{"formula": "Ba3CaTi2O8", "sg": "P-3m1", "case": "electrons", "xc": "HSE06 + SOC", "Seebeck coefficient at 600 K (doping 1e+18 per cm³) [μV/K]": -498, "Seebeck coefficient at 600 K (doping 1e+19 per cm³) [μV/K]": -303, "Seebeck coefficient at 600 K (doping 1e+20 per cm³) [μV/K]": -132, "Seebeck coefficient at 600 K (doping 1e+21 per cm³) [μV/K]": -95}
{"formula": "BaCeO3 (barium cerate)", "sg": "#74", "case": "mobile electrons", "xc": "HSE06 + SOC", "remark": "The electrons are so heavy that they may hop rather than move in bands, which the calculation assumes", "Seebeck coefficient at 600 K (doping 1e+18 per cm³) [μV/K]": -849, "Seebeck coefficient at 600 K (doping 1e+19 per cm³) [μV/K]": -651, "Seebeck coefficient at 600 K (doping 1e+20 per cm³) [μV/K]": -452, "Seebeck coefficient at 600 K (doping 1e+21 per cm³) [μV/K]": -255}
{"formula": "half-Heusler SnCoV", "case": "p-type carriers", "xc": "HSE06 + SOC", "Seebeck coefficient at 600 K (doping 1e+18 per cm³) [μV/K]": 848, "Seebeck coefficient at 600 K (doping 1e+19 per cm³) [μV/K]": 649, "Seebeck coefficient at 600 K (doping 1e+20 per cm³) [μV/K]": 452, "Seebeck coefficient at 600 K (doping 1e+21 per cm³) [μV/K]": 261}
{"formula": "8H-zinc(II) sulfide", "case": "mobile electrons", "xc": "HSE06 + SOC", "Seebeck coefficient at 600 K (doping 1e+18 per cm³) [μV/K]": -379, "Seebeck coefficient at 600 K (doping 1e+19 per cm³) [μV/K]": -192, "Seebeck coefficient at 600 K (doping 1e+20 per cm³) [μV/K]": -60}
{"formula": "In2Bi2Se5", "sg": "#164", "case": "p-type carriers", "xc": "r2SCAN + SOC", "remark": "The undoped crystal's own electrons and holes change the coefficient by 10 μV/K or more up to 10²⁰ per cm³ at 300 K, up to 10²¹ at 600 K and up to 10²¹ at 900 K, and the second set's often at heavier doping and lower temperature too. Those values, of which some even have their sign reversed, hang on the overlap, and on giving electrons and holes the same relaxation time. r2SCAN can close a real gap. HSE06 gives these bands no gap", "Seebeck coefficient at 600 K (doping 1e+18 per cm³) [μV/K]": 4}
{"formula": "Sr5P3F", "sg": "#193", "case": "mobile electrons", "xc": "HSE06 + SOC", "Seebeck coefficient at 600 K (doping 1e+18 per cm³) [μV/K]": -670, "Seebeck coefficient at 600 K (doping 1e+19 per cm³) [μV/K]": -472, "Seebeck coefficient at 600 K (doping 1e+20 per cm³) [μV/K]": -275, "Seebeck coefficient at 600 K (doping 1e+21 per cm³) [μV/K]": -93}
{"formula": "Pd3SrO4", "sg": "#223", "case": "p-type carriers", "xc": "HSE06 + SOC", "Seebeck coefficient at 600 K (doping 1e+18 per cm³) [μV/K]": -67, "Seebeck coefficient at 600 K (doping 1e+19 per cm³) [μV/K]": 171, "Seebeck coefficient at 600 K (doping 1e+20 per cm³) [μV/K]": 312, "Seebeck coefficient at 600 K (doping 1e+21 per cm³) [μV/K]": 169}
{"formula": "CuAlBr4 (copper(I) tetrabromoaluminate)", "sg": "#112", "case": "p-type carriers", "xc": "HSE06 + SOC", "Seebeck coefficient at 600 K (doping 1e+18 per cm³) [μV/K]": 772, "Seebeck coefficient at 600 K (doping 1e+19 per cm³) [μV/K]": 574, "Seebeck coefficient at 600 K (doping 1e+20 per cm³) [μV/K]": 379, "Seebeck coefficient at 600 K (doping 1e+21 per cm³) [μV/K]": 200}
{"formula": "tetradymite (Bi2Te2S)", "case": "mobile electrons", "xc": "r2SCAN + SOC", "remark": "The undoped crystal's own electrons and holes change the coefficient by 10 μV/K or more up to 10¹⁸ per cm³ at 300 K, up to 10¹⁹ at 600 K and up to 10¹⁹ at 900 K, and the second set's often at heavier doping and lower temperature too. Those values hang on the gap, and on giving electrons and holes the same relaxation time. r2SCAN usually makes a gap too narrow. HSE06 gives these bands a gap of 0.18 eV", "Seebeck coefficient at 600 K (doping 1e+18 per cm³) [μV/K]": -87}
{"formula": "Pd2BaS4", "sg": "#11", "case": "p-type carriers", "xc": "HSE06 + SOC", "Seebeck coefficient at 600 K (doping 1e+18 per cm³) [μV/K]": 732, "Seebeck coefficient at 600 K (doping 1e+19 per cm³) [μV/K]": 534, "Seebeck coefficient at 600 K (doping 1e+20 per cm³) [μV/K]": 336, "Seebeck coefficient at 600 K (doping 1e+21 per cm³) [μV/K]": 145}
{"formula": "ordered GeTe0.5Se0.5", "sg": "#26", "case": "mobile electrons", "xc": "r2SCAN + SOC", "remark": "The undoped crystal's own electrons and holes change the coefficient by 10 μV/K or more up to 10¹⁹ per cm³ at 600 K and up to 10²⁰ at 900 K, and the second set's often at heavier doping and lower temperature too. Those values, of which some even have their sign reversed, hang on the gap, and on giving electrons and holes the same relaxation time. r2SCAN usually makes a gap too narrow. HSE06 gives these bands a gap of 0.36 eV", "Seebeck coefficient at 600 K (doping 1e+18 per cm³) [μV/K]": 22}
{"formula": "NiNb2Se2S4", "sg": "#12", "case": "p-type carriers", "xc": "HSE06 + SOC", "Seebeck coefficient at 600 K (doping 1e+18 per cm³) [μV/K]": -6, "Seebeck coefficient at 600 K (doping 1e+19 per cm³) [μV/K]": -6, "Seebeck coefficient at 600 K (doping 1e+20 per cm³) [μV/K]": -6, "Seebeck coefficient at 600 K (doping 1e+21 per cm³) [μV/K]": 2}